tetragonal Ag2BaBi2 (I4/mmm, no. 139) by r²SCAN+rVV10 => ⟨ε2^inter⟩ (800–2500 nm) 19
TaPd2Cu (I4/mmm) by r²SCAN => ⟨ε2^inter⟩ (800–2500 nm) 29